Simulation summary

Q: What does B3LYP-D4/C-PCM give for TS1 for Si-N cleavage of Si(NH₂)₃-N(CH₃)SiH₃ (SiCN cluster model) by HF + H₃O⁺ in aqueous solution (3 further explicit waters, etchant at 1 mol/L, its parts already together, associative path; at this point: Si-F forms)?
A: The Si-N bond distance (bond to the leaving group) is 1.720 angstrom, the imag. freq. (abs. value) is 127 cm⁻¹, the bond-forming Si–F distance is 2.333 angstrom and the angle between the incoming and leaving groups at the reaction center is 174 deg.